Computed values

When a Cl atom (no bond to the surface; accepting 2 H bonds from O) of reacted Si(nPr)Cl3 (split into C3H7Cl2Si (on O) and Cl (with no bond to the surface)) on amorphous Al₂O₃ with 7.2 OH groups/nm² (areal coverage of 0.90 per square nanometer) is calculated with PBEsol ΔSCF on r²SCAN+rVV10 geometries (remark: its lab check passed, but had no case like this; one small patch, and a learned potential made the glass; the surface is metastable, as it has a lower form; other products may be lower), the Cl 2p3/2 XPS binding energy referred to the vacuum level of the surface before adsorption and calibrated to a single measured peak is 202.97 eV.
We ran PBEsol ΔSCF on r²SCAN+rVV10 geometries on a Cl atom (in Cl2OP; bonded to P) of reacted POCl3 (split into Cl2OP (on Cu) and Cl (on Cu)) on clean Cu(111) (areal coverage of 1.14 per square nanometer) (remark: its lab check passed, but had no case like this; other products may be lower) and found that its Cl 2p3/2 core-level binding energy relative to E_F (calibrated against one experimental peak) is 198.99 eV.